Simulation summary

compound & space group & case & measured & method & remark & result \\
\hline
SnTe$_2$Zn & R-3m, no. 166 & - & - & SevenNet-l3i5 (machine-learned potential) & - & ΔE$_f$ -0.20 eV atom⁻¹ \\
BaLaO$_6$Ti$_2$ & Fm-3m, no. 225 & - & - & DFT-LDA & - & volume 11.9 Å^3/atom \\
Ni2MnGa & I4/mmm & -3% uniaxial strain along [100] & unstrained Ni2MnGa (L21, Fm-3m): density 8.13 g/cm³ (powder, X-ray density from cell 5.825 A, X-ray diffraction); unstrained Ni2MnGa (non-modulated tetragonal martensite, I4/mmm): a = 3.852, c = 6.58 Å & GGA-PBEsol & - & cell parameter along the c axis 6.800 Å; crystallographic density D$_x$ 8.722 g cm⁻³; average nearest-neighbour interatomic distance 2.481 Å; d$_{min}$(Ni–first shell) 2.479 Å; maximum distance from Ni to its first-shell neighbors 2.604 Å; average Poisson strain 1.214 % \\
K2S & Fm-3m & - & - & PBE0@PBE & - & calculated E$_g$ (direct) 4.528 eV \\
FeI$_6$Pb$_2$ & Fm-3m, no. 225 & - & - & DFT-LDA & - & crystallographic density D$_x$ 7.480 g cm⁻³; average nearest-neighbour interatomic distance 2.757 Å; length of lattice vector a 10.30 Å; mean distance between the lead site and the 12 closest atoms 3.643 Å \\
GeO$_5$W & I4mm, no. 107 & on the lattice of SnWO5 & - & HSE06@PBE & - & calculated E$_g$ (direct) 2.852 eV \\
CoNi6Cu & P4/mmm & -1.6% uniaxial strain along [001] & - & MACE-MPA-0 (machine-learned potential) & - & volume 11.0 Å^3/atom \\
hafnia (HfO$_2$) & Pbcn, no. 60 & at 6 GPa & - & PW91 & - & hole effective mass m$_h$* harmonically averaged over directions 2.507 mₑ \\
Cd$_4$S$_6$Si & Cc, no. 9 & +1.8% shear strain between [010] and [100] & - & GGA-PBEsol & - & conduction-band effective mass 0.18 mₑ \\
AlCTi$_2$ MAX phase & - & at 3 GPa & - & GGA-PBEsol & - & mean density of states in a window of roughly ±0.2 eV centred on E$_F$ 0.334 states/eV per atom \\
AlGaN$_2$ & Cm, no. 8 & - & - & HSE06@PBE & - & calculated E$_g$ (direct) 4.049 eV \\
MoN$_2$W & C2/m, no. 12 & +2.4% uniaxial strain along [010] & - & GGA-PBEsol & - & maximum distance from W to its first-shell neighbors 2.184 Å; average Poisson strain -0.588 % \\
Y3Sc4AlN8 & Pm & - & - & PET-OMat-S (machine-learned potential) & - & bulk modulus B$_0$ 163 GPa \\
La$_3$O$_6$Y & P3m1, no. 156 & - & - & GGA-PBEsol & doubtful & hole effective mass m$_h$* harmonically averaged over directions 1.256 mₑ \\
Ge$_4$N$_8$SiZr & C2/m, no. 12 & - & - & rev-vdW-DF2 & - & volume 10.7 Å^3/atom \\
AlBNSb & P-6m2, no. 187 & on the lattice of AlBNAs & - & rVV10 & doubtful: it relaxed to a cell whose proportions differ from the given one's by over 8% & single-crystal elastic constant C11 471.9 GPa; single-crystal elastic constant C12 297.1 GPa; single-crystal elastic constant C13 20.71 GPa; single-crystal elastic constant C33 27.17 GPa; single-crystal elastic constant C44 -8.81 GPa \\